Q: What does BEEF-vdW give for Cs2ZnCl4 (cesium tetrachlorozincate) (I4/mmm, No. 139)?
A: The electron effective mass m* is 0.56 m0.

Q: What does PBEsol give for C2 N1 Ti3 (P-3m1, No. 164)?
A: The minimum optical phonon frequency ω_min at the Γ point (imaginary modes negative) is 193.3 cm-1.

Q: What does evGW@r2SCAN give for Bi1 C2 O3 (C2/m, No. 12) (-0.8% biaxial strain in the (100) plane)?
A: The computed energy band gap is 4.65 eV.

Q: What does TPSS give for Hg6 Mg1 Te7 (R3m, No. 160) (remark: doubtful: it includes the strain energy of another functional's geometry)?
A: The heat of formation is -0.23 eV/atom.